DFT results

B2HfNa2O6 (R-3) by r2SCAN → volume 11 Å³ per atom
Fe4Pt (I4/m) by r2SCAN+SOC → magnetic anisotropy constant -5.69 MJ/m³, magnetic anisotropy energy -0.56 meV per magnetic atom, spin magnetisation 2.19 T
BrHSU (R3m) by r2SCAN+rVV10 → electron effective mass 6.10 electron masses
PScTa (Pnma) by r2SCAN → mean interband ε2 from 800 to 2500 nm 26
Al2Ga4Mg3 (C2/m) by r2SCAN → shear modulus 23.3 GPa, Young's modulus 61.9 GPa, Poisson ratio 0.33, density 3.87 g/cm³, hydrostatic bulk modulus 57.3 GPa, universal anisotropy index 0.96
Au2Ga2ScZr (P-6m2) by r2SCAN → bulk modulus 122 GPa
BaCuInPd (R3m) by r2SCAN → absorption of a small sphere in water (400 to 700 nm) 36 μm²/μm³, absorption of a small sphere in water (700 to 1350 nm) 6.6 μm²/μm³
NbRh6Ti5 (Immm) by r2SCAN → states at the Fermi level 0.51 per eV per atom
Al2Ba2Ge2Sr (Immm) by r2SCAN → formation energy -0.6 eV per atom
TlSr2YBr8 (P2/m) by r2SCAN+rVV10 → hole mass (along b) 0.69 m_e, hole mass (at 3° from [10−1]) 0.70 m_e, hole mass (at 6° from [101]) 6.7 m_e
Ag2In2SeTe3 (C2) by GW (G0W0@r2SCAN) → quasiparticle weight at valence top 0.73, quasiparticle weight at conduction bottom 0.76
Cl8H2Np (C2/m) by r2SCAN+rVV10 → calculated band gap 1.6 eV
Ca3CuGe2In3 (P-62m) by r2SCAN → colour CIELAB (L*) 82, colour CIELAB (a*) -1, colour CIELAB (b*) 6, colour CIELAB (C*) 6
In9Sr5 (R-3m) by r2SCAN → volume 30 Å³ per atom
La4MgGa3 (P4/mmm) by r2SCAN → width of hyperbolic range 0.00 eV, mean interband ε2 from 800 to 2500 nm 42
As2S3Sc6Sn (C2/m) by r2SCAN → permittivity at 633 nm (ε1) 5.0, permittivity at 633 nm (ε2) 11